First-principles data

Crystal & Space group & Case & Functional & Result \\
\hline
tetragonal ordered KMg$_{0.5}$Cd$_{0.5}$P & P$\bar{4}$m2, No. 115 & - & DFT-r2SCAN & lowest zone-center optical phonon frequency (negative if imaginary) 97.53 cm⁻¹; orientation-averaged phonon thermal conductivity at room temperature 2.964 W/(m·K); lattice contribution to the thermal conductivity normal to the c axis at room temperature 3.720 W/(m·K); c-axis lattice thermal conductivity at room temperature 1.451 W/(m·K); mean phonon thermal conductivity κ$_{ph}$ at room temperature, excluding phonon-isotope scattering 2.996 W/(m·K) \\
tetragonal YAu$_{4}$CuGa$_{2}$ & P4/mmm, No. 123 & - & PET-OMAD-S (machine-learned potential) & lowest zone-center optical phonon frequency (negative if imaginary) -35.78 cm⁻¹ \\
rhombohedral PbSnSSe & R3m, No. 160 & uniaxial strain ∥ [1$\bar{1}$00]: +1.6% & DFT-PBEsol & lowest zone-center optical phonon frequency (negative if imaginary) 27.08 cm⁻¹ \\
cubic HfNiBi & F$\bar{4}$3m, No. 216 & (110)-plane biaxial strain: +3%, cell clamped out of plane & DFT-HSE06 & lowest zone-center optical phonon frequency (negative if imaginary) 117.1 cm⁻¹ \\
InAl3P2Sb2 & Cm & +1.5% shear strain between [010] and [001] & DFT-r2SCAN & lowest zone-center optical phonon frequency (negative if imaginary) 49.19 cm⁻¹ \\
rhombohedral CdAlSbSe & R3m, No. 160 & biaxial ε$_{∥}$ = -3%, (0001) plane & CAM-B3LYP & lowest zone-center optical phonon frequency (negative if imaginary) 50.75 cm⁻¹ \\
rhombohedral NaLi$_{2}$BiI$_{6}$ & R3, No. 146 & - & DFT-r2SCAN & lowest zone-center optical phonon frequency (negative if imaginary) 37.01 cm⁻¹; mean electronic dielectric constant ε$_{∞}$ 4.564; isotropically averaged refractive index n(λ → ∞) 2.136; optical anisotropy Δn (n$_{e}$ − n$_{o}$) -0.026 \\
HfGe2 & Cmcm & -3% biaxial strain in the (010) plane & MACE-MPA-0 (machine-learned potential) & lowest zone-center optical phonon frequency (negative if imaginary) 75.86 cm⁻¹ \\
trigonal PdAg$_{2}$ & P$\bar{3}$m1, No. 164 & lattice parameters set to PdZn$_{2}$ values & DFT (LDA) & lowest zone-center optical phonon frequency (negative if imaginary) 129.5 cm⁻¹ \\
SrPtNi & Imma & - & DFT-PBEsol & lowest zone-center optical phonon frequency (negative if imaginary) 89.67 cm⁻¹ \\
MnGa2S4 & I-4 & +3% biaxial strain in the (001) plane & DFT-PBEsol & lowest zone-center optical phonon frequency (negative if imaginary) 101.0 cm⁻¹ \\
cubic HfCuSn & F$\bar{4}$3m, No. 216 & - & vdW-DF3-opt1 & lowest zone-center optical phonon frequency (negative if imaginary) 157.3 cm⁻¹ \\